Computed values

Hf6PtSn (P-3), +1.5% biaxial strain in the (0001) plane by DFT-PBEsol → calculated electronic band gap 0.00 eV
Zn$_{3}$HgBeSe$_{5}$ (C2, No. 5), C2 order with 50% unlike pairs by HSE12 → calculated electronic band gap 2.31 eV
PdMo$_{3}$ (Pm-3n, No. 223) by HISS → calculated electronic band gap 0.00 eV
CuFe$_{2}$Sc$_{3}$ (P4/mmm, No. 123) by DFT (LDA) → calculated electronic band gap 0.00 eV
InGe$_{2}$Te$_{3}$ (Immm, No. 71), +1.5% biaxial strain in the (001) plane by DFT-r2SCAN → calculated electronic band gap 0.00 eV
M-niobium(V) oxide by DFT-HSE06 → calculated electronic band gap 3.04 eV [experiment: Nb2O5 (orthorhombic, Pbam): band gap = 3.5 eV]
ZrY$_{3}$As$_{4}$ (Cmmm, No. 65) by DFT-PBEsol → calculated electronic band gap 0.00 eV
calcium silicon nitride (P4/nmm, No. 129) by DFT-r2SCAN → calculated electronic band gap 0.91 eV [experiment: CaSiN2 (orthorhombic, Pbca): optical gap = 4.16 eV (approximate value, diffuse reflection spectrum)]